Simulation summary

1. Ni3PdCu (space group C2/m, monoclinic): r2SCAN volume 11.7 Å³/atom
2. CrCmO4 (space group I4122, tetragonal): r²SCAN+U volume 14.1 Å³/atom
3. Hg3Tl6Se2S (space group C2/m): r²SCAN+rVV10 volume 29.8 Å³/atom
4. Y8CoGa3 (space group P63mc): r2SCAN volume 25.4 Å³/atom
5. Ni4As (space group I4/m, tetragonal): r2SCAN volume 11.0 Å³/atom
6. NaAgGaCl5 (space group C2/c, monoclinic): r²SCAN+rVV10 volume 26.0 Å³/atom
7. Ti2Pd2Zn (space group P4/mbm, tetragonal): r2SCAN volume 16.0 Å³/atom
8. Ac6OsO12 (space group R-3, rhombohedral): r2SCAN volume 17.6 Å³/atom